r2SCAN predicts that an O vacancy with added H near the interface of amorphous Al2O3 on amorphous In3GaZn2O8 (5.2 Å into the amorphous Al2O3 from interface 1) (remark: one site in one model; a nearby site is lower; a lower state of another sort isn't counted; a lower structure may be missing; the passivant doesn't stay bonded at the defect; includes a wider rearrangement of the stack; not checked against measurements) has a hydrogen binding energy with respect to interstitial H 5.8 Å into amorphous Al2O3 (positive = bound), Fermi level at the valence-band maximum of amorphous In3GaZn2O8 of 0.98 eV and a hydrogen binding energy with respect to interstitial H 5.8 Å into amorphous Al2O3 (positive = bound), Fermi level at the conduction-band minimum of amorphous In3GaZn2O8 of 0.98 eV.